First-principles data

We ran DFT-r2SCAN on interstitial Ag in ZrO2 (Pca21) and found that its Bader charge on Ag for defect charge state q = +3 is 1.06 e, its Bader charge on Ag for defect charge state q = +2 is 0.81 e, its Bader charge on Ag for defect charge state q = +1 is 0.54 e and its Bader charge on Ag for defect charge state q = -1 is -0.10 e. When silver in an interstitial position (Ag_i) in ordered In0.125Al0.875N (#8) (ordered alloy) is calculated with DFT-r2SCAN (remark: this charge state isn't settled), the Bader charge on Ag for defect charge state q = +2 is 0.28 e. When silver in an interstitial position (Ag_i) in A-type lanthanum oxide is calculated with DFT-r2SCAN, the Bader charge on Ag for defect charge state q = +3 is 0.88 e, the Bader charge on Ag for defect charge state q = +2 is 0.74 e, the Bader charge on Ag for defect charge state q = +1 is 0.54 e and the Bader charge on Ag for defect charge state q = -1 is -0.37 e. When a top Ag atom (originally bonded to 4 Cl) carrying 1 NH3 on AgCl surface with (100) orientation (surface unit cell of 1.81 nm²) is calculated with r2SCAN+rVV10 (remark: the whole slab distorted, so it may not be the real surface), the Bader charge of the Ag atom is 0.57 e, the total Bader charge of the ligands is 0.15 e, the Δz(Ag), outward positive is -0.17 Å, the shortest silver–surface bond length is 2.44 Å and the number of bonds still linking the Ag atom to the surface is 1.